With vdW-DF3-opt1, we obtain for InGa4P3As2 in No. 119 a calculated VBM–CBM gap of 0.62 eV. With MS-PBEl, we obtain for AuAlS2 in No. 166 a conduction-band effective mass of 0.32 m_e. With r²SCAN+rVV10, we obtain for MnRhPtAl in No. 216 a DOS near EF (about ±0.2 eV) of 0.270 states/eV per atom, an average Fermi velocity of 6.905 10⁵ m/s, a spin polarization around the Fermi energy of 41.70 % and a highest spin moment of any atom of 4.010 μB. With DFT (r2SCAN), we obtain for Sr2Au in No. 58 (+1.2% biaxial strain parallel to (010)) an a-axis lattice constant of 7.338 Å, a b lattice parameter of 7.498 Å, a lattice parameter c of 4.586 Å, a calculated density of 4.899 g cm⁻³, a mean nearest-neighbour (NN) spacing of 3.134 Å and a minimum first-shell distance around Sr of 3.134 Å.